With PBEsol+DMFT, we obtain for indium vanadate-III (at p = 10 GPa) a largest lasting moment of a d shell in the paramagnet of 0.036 μB and a largest instantaneous moment of a d shell of 1.480 μB.
Calculations on YNi$_{2}$P$_{2}$ (P4/nmm) with DFT-LDA yield a formation energy of -1.14 eV per atom.
With MACE-MPA-0 (machine-learned potential), we obtain for Ba$_{3}$ScSn$_{2}$O$_{9}$ (P$\bar{3}$m1) (remark: without LO-TO splitting) a highest zone-center phonon frequency of 651 cm⁻¹.
With r²SCAN, we obtain for Cs$_{2}$TlCl$_{3}$ (Immm) a formation energy of -1.86 eV per atom.